Task: estimate the r2SCAN meta-GGA result for the (100) face of θ-Al$_2$O$_3$ (space group C2/m) (5.8 Å thick film).
Answer: surface energy σ 0.75 J/m²
In the lab, Al2O3 (phase not stated) shows a mean surface energy of 0.905 J/m² (face).

Task: estimate the GGA-PBEsol result for tetragonal O$_4$TaV (space group I$\bar{4}$m2).
Answer: atomic volume 12.0 A^3/atom